Crystal & Symmetry & Case & Functional & Remark & Result \\
\hline
InNi₂U & Fm-3m & +3.6% biaxial strain in the (001) plane & HSE06 & doubtful: the cells may be in different spin or electronic states, so their differences needn't come from the stated change & volume 17.5 Å³ per atom \\
SnIn₂CaO₆ & R-3 & - & r2SCAN & - & E_f -2.13 eV/atom \\
C₁₀H₆Br₂AgCl₄N₂ & P-1 & at 1 GPa & r2SCAN+D3(BJ) & - & cell parameter a 6.245 Å; b-axis length 7.512 Å; lattice parameter c 8.513 Å; density 2.648 g/cc; average nearest-neighbor distance 1.411 Å; first-shell ⟨d⟩ at the Cl site 1.719 Å \\
CoTaSi & F-43m & - & TPSS & doubtful: it includes the strain energy of another functional's geometry & energy relative to the Pnma phase 155.0 meV/atom \\